Calculated properties

| crystal | space group | method | remark | result |
|---|---|---|---|---|
| rhombohedral GeSb2SeTe3 | R3m, No. 160 | rVV10 | without LO-TO splitting | maximum zone-center phonon frequency (no LO-TO splitting) 173 cm⁻¹ |
| monoclinic ordered In0.5Ga0.5P0.5Sb0.5 | P2_1/m, No. 11 | DFT (PBEsol) | - | a-axis length 3.720 angstrom; b lattice parameter 4.993 angstrom; unit-cell edge length c 9.779 angstrom; ρ 6.201 g/cm³; average nearest-neighbor distance 2.567 angstrom; angle β between the conventional lattice vectors a and c 95.96 degrees |